Calculated properties

| Compound | System | Theory | Remark | Result |
|---|---|---|---|---|
| Al-site In near the a-Al₂O₃/a-InGaZn₄O₇ interface | 0.9 Å deep in the a-Al₂O₃ layer measured from interface 1, bonded to 4 O | DFT-HSE06 | one site in one model; the glass itself may hold the carrier; not converged with the cell's size; this method missed its lab check | (+1/0) charge transition level above the a-InGaZn₄O₇ VBM 0.34 eV; EC − Et (+1/0, a-InGaZn₄O₇) 2.14 eV; (+1/0) charge transition level above the a-Al₂O₃ VBM 0.24 eV; EC − Et (+1/0, a-Al₂O₃) 5.20 eV |
| N on O's site with added H near the interface of amorphous HfO2 on amorphous InGaZn4O7 | 0.5 Å into the amorphous InGaZn4O7 from interface 1 | DFT-HSE06 | one site in one model; a metastable level; the glass itself may hold the carrier; the passivant doesn't stay bonded at the defect; its depth differs with its charge; this method missed its lab check | (+2/+1) charge transition level above the a-InGaZn₄O₇ VBM 2.05 eV |